Compound, System, Method, Remark, Segregation energy from its most stable site in bulk Ir (negative if bound) (most stable site) [eV]
Al at the Σ5 [001] symmetric tilt grain boundary with (210) boundary plane in fcc Ir, solute coverage 1.21 atoms/nm², r2SCAN, this method missed its lab check, -0.41